Simulation summary

## silver chromium telluride AgCrTe2 [R3m], neutral Te vacancy (VTe) (4-fold site), 28-atom cell, from the pure elements
PET-OMat-S (machine-learned potential) results
defect formation energy: 2.44 eV

## ordered Ga0.25In0.75N [P-43m], neutral In vacancy (VIn), 32-atom cell, from the pure elements
r2SCAN results
defect formation energy: 6.16 eV

## MoWGeSi3 [Amm2], neutral W on the Ge site (WGe), 36-atom cell, from the pure elements
PBE results
defect formation energy: 2.92 eV

## indium phosphide InP [I-4m2], neutral interstitial Li (Li(i)), under +2% of biaxial strain in the (001) plane, 32-atom cell, In-rich
PBEsol results
remark: doubtful
defect formation energy: -0.34 eV

## magnesium zinc oxide MgZn2O3 [R3], neutral O vacancy (VO) (site 1 of 4), 24-atom cell, from the pure elements
MACE-MPA-0+D3(BJ) (machine-learned potential) results
defect formation energy: 4.85 eV

## ordered Sn0.25Si0.75C [P-43m], neutral Sn on the Si site (SnSi), 64-atom cell, from the pure elements
SevenNet-l3i5 (machine-learned potential) results
defect formation energy: 2.45 eV

## ordered Hf0.5Zr0.5 [P-6m2], neutral Zr vacancy (VZr), 36-atom cell, Zr-rich
PET-OMat-S (machine-learned potential) results
defect formation energy: 2.35 eV

## MgGeO3 [P1], neutral Mg vacancy (VMg) (6-fold site), 30-atom cell, from the pure elements
AM05 results
remark: doubtful: it includes the strain energy of another functional's geometry
defect formation energy: 7.39 eV

## SnGe2O6 [C2], neutral O vacancy (VO) (site 3 of 3), 36-atom cell, from the pure elements
PBE results
remark: doubtful: it includes the strain energy of another functional's geometry
defect formation energy: 2.93 eV

## ZrTiSi2 [P21/m], neutral Zr vacancy, 32-atom cell, from the pure elements
PBEsol results
defect formation energy: 3.95 eV

## CuAu-type BiNa, neutral interstitial O (O(i)), 32-atom cell, Bi-rich
MACE-MPA-0 (machine-learned potential) results
defect formation energy: -2.28 eV

## CuAl2-type CrSb2 [I4/mcm], neutral Sb-on-Cr antisite, 24-atom cell, Cr-rich
PBE results
defect formation energy: 1.36 eV

## Ca3GeO [Imma], neutral H interstitial, 30-atom cell, from the pure elements
LDA results
remark: doubtful: it includes the strain energy of another functional's geometry
defect formation energy: 0.34 eV

## hafnium oxide HfO2 [Pca21], neutral Hf vacancy (VHf), 24-atom cell, O-rich
r2SCAN+D3(BJ)-ATM results
remark: doubtful: it includes the strain energy of another functional's geometry
defect formation energy: 5.69 eV

## In2GaSb3 [P3m1], neutral Ga-on-In antisite (site 1 of 2), 24-atom cell, from the pure elements
PBE results
defect formation energy: -0.05 eV

## Al1 Cl3, neutral Al on the Cl site in a sheet, Al-rich case, periodic cell with 32 atoms
r2SCAN results
defect formation energy: 3.52 eV

## PbCdSSe [R3m], neutral O interstitial, 28-atom cell, from the pure elements
MACE-MPA-0 (machine-learned potential) results
remark: doubtful: it includes the strain energy of another functional's geometry
defect formation energy: -0.76 eV

## AuCuSnBi intermetallic [P3m1], neutral Cu vacancy (VCu), 36-atom cell, from the pure elements
SevenNet-l3i5 (machine-learned potential) results
defect formation energy: -0.14 eV

## ZnSiN2 [R3m], neutral N vacancy (VN) (next to 1 Si), 28-atom cell, from the pure elements
PBE results
remark: doubtful: it includes the strain energy of another functional's geometry
defect formation energy: 1.75 eV

## cubic BaF2, neutral Ba vacancy (VBa), 24-atom cell, Ba-rich
PBE results
defect formation energy: 13.28 eV

## GaAl2PAs2 [Imm2], neutral As vacancy, 30-atom cell, from the pure elements
PBE results
defect formation energy: 3.74 eV

## iron aluminum boride FeAl2B6 [C2/m], neutral B vacancy (VB) (site 1 of 3), 27-atom cell, from the pure elements
MACE-MPA-0 (machine-learned potential) results
defect formation energy: 1.25 eV

## TiNbRu2 [P4/mmm], neutral Ru-on-Ti antisite, 32-atom cell, from the pure elements
PBE results
defect formation energy: 2.64 eV

## Li3InGa intermetallic [R3m], neutral In on the Ga site (InGa), 35-atom cell, from the pure elements
vdW-DF-C09 results
remark: doubtful: it includes the strain energy of another functional's geometry
defect formation energy: 0.09 eV